DFT results

Formula  Symmetry  Case  Theory  Remark  Result
ZrO2  Pca21  Na on Zr's site  r2SCAN meta-GGA  -  distance from the Na atom to its nearest neighbour, O (charge 0) 2.09 Å; displacement of the Na atom from the lattice site (charge 0) 0.29 Å
Si(100) 2×1 with both atoms of every dimer bearing one H  -  etch step (*Ge)2(*GeH)SiH + F2(g) → (*Ge)2SiHF + *GeHF (F2 breaking the Si-Ge dimer bond; Ge in place of three of the site's Si neighbours), 1.18 nm² slab cell  RPBE//r2SCAN+rVV10  not checked against measurements  reaction energy (from the separated reactants to the product) -6.16 eV; reaction energy (from the separated reactants to the product, at the best site found) -6.28 eV
cubic W (tungsten)  Im-3m  Cl–vacancy complex, Cl in 9-fold W coordination  r2SCAN meta-GGA  -  vibrational energy ħω of Cl in the fixed host (lowest of three modes) 25 meV; vibrational energy ħω of Cl in the fixed host (middle of three modes) 25 meV; vibrational energy ħω of Cl in the fixed host (highest of three modes) 26 meV
Si0.5Ge0.5(100)-(2×1), with one H on each dimer atom  -  reaction Si-H* + HfCl4 → Si-HfCl3* + HCl (ligand exchange on a hydrogen-ended surface), 1.22 nm² cell  ωB97M-V//r2SCAN+rVV10  not checked against measurements; one random arrangement of the alloy  adsorption energy before reaction (negative if bound) -0.57 eV; reaction energy (from the separated reactants to the separated products) 1.38 eV; reaction energy (from the separated reactants to the adsorbed products, before desorption) 0.98 eV; desorption energy of the gaseous product 0.40 eV
cubic Ir (iridium)  Fm-3m  [010]-oriented step edge on the (100) face, obtained from the unreconstructed stepped (501) surface with single-layer steps and 9.6 Å terraces  DFT (PBEsol)  the same calculation in r2SCAN+rVV10 missed its lab check  step formation energy per period 533 meV; step formation energy per length 138.9 meV/Å
reaction Mo(CH3NCH2)(N(CH3)2)* → Mo(N(CH3)2)* + CH3NCH2* on Si-terminated tetragonal MoSi2(112)  -  -  harmonic transition-state theory on RPBE//rev-vdW-DF2  -  log10 of the forward rate constant in s⁻¹ (200 °C) 3.1; log10 of the forward rate constant in s⁻¹ (300 °C) 5.0; log10 of the forward rate constant in s⁻¹ (400 °C) 6.4; log10 of the backward rate constant in s⁻¹ (300 °C, per site at unit coverages) 7.7
gaseous SiF4(NMe3)  -  name: tetrafluoro(trimethylamine)silicon  ωB97M-V without VV10//ωB97X-D3(BJ)  not checked against measurements  mean static electronic polarizability 10.4 Å³
amorphous SiO2 with 4.1 OH per nm²  -  isopropoxodimethylaluminium adsorbed on a full inhibitor layer of (dimethylamino)trimethylsilane (bound by SiMe3(NMe2) + H* → SiC3H9* + C2H7N; 2.8 per nm²), less one molecule per cell,, 1.45 nm² cell  optB88-vdW//r2SCAN+rVV10  not checked against measurements; one patch of a glass that a learned potential made; the slab has a lower form  molecular adsorption energy (negative if bound) -1.19 eV
Ba3Pt4Al4  Cmcm  r2SCAN structure, axes b < a < c  HSE06 + Boltzmann transport with a constant mean free path  the same calculation in r2SCAN missed its lab check  apparent carrier density from the size of the mean Hall coefficient at 295 K 1.70 ×10²² cm⁻³; Hall mobility at 295 K per nm of mean free path 1.27 cm²/(V s)
clean amorphous InGaZnO4 surface  -  C atom (in C5H5Mg; bonded to H and 2 C) of reacted MgCp2 (split into C5H5Mg (on O and Zn) and C5H5 (on In)), areal coverage of 0.86 per square nanometer  r2SCAN on r2SCAN+rVV10 geometries  one small patch, and a learned potential made the glass; other products may be lower  Bader charge of C (ground state) -0.18 e; Bader charge of C (with the core hole, counting its charge) -1.26 e; adsorbate's gain of Bader electrons with the core hole (which overstates the charge transfer) 0.21
zinc blende AlN with In on 50% of the cation sites  -  stress-free, one quasi-random Al24In24N48 cell  HSE06 on r2SCAN+rVV10 geometries  not checked against measurements  energy relative to the wurtzite phase 20.0 meV per formula unit
clean C54-TiSi2(001)  -  N atom (bonded to 2 N, and to Si of the surface) of intact adsorbed benzotriazole, areal coverage of 0.64 per square nanometer  r2SCAN+rVV10  the thin slab distorts; the surface is metastable, as it has a lower form  shortest bond length N-N 1.40 Å; longest bond length N-N 1.51 Å; bond length N-Si (to the surface) 1.86 Å; height above the adsorbate-free surface's top heavy atom 1.7 Å